First-principles data

r2SCAN predicts that Ni5Lu (No. 191) has an electronic DOS in a window of about ±0.2 eV centered on the Fermi energy of 0.776 states/eV per atom, a spin polarization P close to the Fermi level of -56.08 % and a maximum site-projected spin moment of 0.480 μB. rev-vdW-DF2 predicts that Sn2K2PSb (No. 156) (remark: without LO-TO splitting) has a maximum zone-center phonon frequency (no LO-TO splitting) of 262 cm-1.